Calculated properties

PBEsol gives the (1 0 0) face of As4BeMgSn2 [I-4, #82] (8.7 Å slab) a valence band maximum below the vacuum level of 4.52 eV.

HSE06 predicts that a neutral N vacancy (next to 3 Mg, 2 Nb and 1 Zr) in Mg4ZrNb3N8 [R-3m] (32-atom cell, from the pure elements) (remark: doubtful: it includes the strain energy of another functional's geometry) has an energy of formation of 3.05 eV.

MS-PBEl gives MnNbRu3Ta [I4/mmm, #139] a magnetic moment per atom of 0.74 Bohr magnetons per atom.

rev-vdW-DF2 gives a Cl substitutional on Se (ClSe) (site 1 of 5) in Hf3S3Se5Zr [P1, #1] (on 1 of 10 sublattice sites) (remark: doubtful) a net spin magnetisation per cell of 0.327 μB and a max. atomic spin moment ms of 0.069 μB.